nickel was studied in WC, where its DOS within ~0.2 eV of E_F equals 1.613 states/eV per atom, its average v_F equals 2.905 10⁵ m/s, its near-E_F spin polarization equals -78.53 % and its highest spin moment of any atom equals 0.644 Bohr magnetons. When it is measured, the ordered moment is 0.6 μB (fcc, for Ni, 0 K, neutron diffraction).